monoclinic F8Mn2Si [C2/m] by r2SCAN+U -> volume 11.0 Å³/atom